Computed values

| crystal | space group | case | theory | remark | result |
|---|---|---|---|---|---|
| Y₂PTe (112̄0) | R3̄m | film 4.1 angstroms in thickness | DFT-HSE06 | doubtful | electronic DOS in a window of about ±0.2 eV centered on the Fermi energy 0.714 states/eV per atom |
| V₂MoCr (110) | Fm3̄m | film 8.4 angstroms in thickness | DFT-r2SCAN | - | electronic DOS in a window of about ±0.2 eV centered on the Fermi energy 1.037 states/eV per atom |
| Sr₂IrN₂ (001) | I4/mmm | film 18.6 angstroms in thickness | DFT-PBEsol | - | electronic DOS in a window of about ±0.2 eV centered on the Fermi energy 0.699 states/eV per atom |
| Ca₂LaCu₄Ga₂ (001) | C2/m | film 16.1 angstroms in thickness | vdW-DF-C09 | doubtful | electronic DOS in a window of about ±0.2 eV centered on the Fermi energy 0.706 states/eV per atom |
| NiCu | - | thin film exposing the (001) face, approximately 8 Å in thickness, {10-11}-oriented in the parent hexagonal frame, cobalt in place of the outermost copper | vdW-DF-cx | - | electronic DOS in a window of about ±0.2 eV centered on the Fermi energy 1.467 states/eV per atom; near-EF spin polarization -76.86 %; largest on-site spin moment 1.791 μB |
| ZrTiGe (101̄0) | P6̄2m | film 18.3 angstroms in thickness | DFT-PBEsol | - | electronic DOS in a window of about ±0.2 eV centered on the Fermi energy 0.846 states/eV per atom |
| SrPdNiSb₂ | P4/nmm | - | DFT-PBEsol | - | electronic DOS in a window of about ±0.2 eV centered on the Fermi energy 0.511 states/eV per atom |
| Ga₂GeBi (110) | I4̄2d | film 4.2 angstroms in thickness | DFT-r2SCAN | - | electronic DOS in a window of about ±0.2 eV centered on the Fermi energy 0.217 states/eV per atom |